DFT results

| crystal | space group | system | method | remark | result |
|---|---|---|---|---|---|
| antifluorite Li2S | Fm-3m | -2% biaxial strain in the (001) plane | AM05 | - | lowest zone-center optical phonon frequency (negative if imaginary) 340.9 cm⁻¹; average electronic part of the relative permittivity 3.898; long-wavelength index of refraction (isotropic average) 1.974; birefringence (n_e − n_o) 0.006 |
| ZrWC | P3m1 | - | SevenNet-0 (machine-learned potential) | - | Voigt–Reuss–Hill shear modulus 67.11 GPa; E_VRH 184.4 GPa; stiffness matrix element C11 326.4 GPa; stiffness matrix element C12 177.2 GPa; stiffness matrix element C13 203.7 GPa; stiffness matrix element C33 392.0 GPa |
| Ge2Sn2S3Se | Pm | - | HSE06@PBE | doubtful: the gap is so narrow that the bands may be crossed or inverted | theoretical minimum vertical band gap 0.061 eV |
| LiLuCrO4 | P4/nmm | - | PBE+U | - | formation energy per atom -2.68 eV per atom |
| titanium(IV) oxide | P3121 | +1% strain applied along the [11-20] axis | PET-MAD-S 1.6+D3(BJ) (machine-learned potential) | - | energy difference ΔE with respect to the unstrained lattice 0.239 meV/atom; uniaxial stress σ (positive in tension) 0.406 GPa |
| SnTiS2Se2 | Pm | - | PBE+D3(BJ) | - | mean distance d_avg of the 6 nearest atoms from the Ti site 2.516 angstrom |
| Al2B2N3Sb | P3m1 | - | revPBE | - | theoretical energy gap 0.00 eV |
| PtIn6Ge2O9 | Fm-3m | (001)-plane biaxial strain: +0.5% | SevenNet-l3i5 (machine-learned potential) | - | energy difference ΔE with respect to the unstrained lattice 0.296 meV/atom; mean in-plane stress σ_∥ (positive = tensile) 0.637 GPa |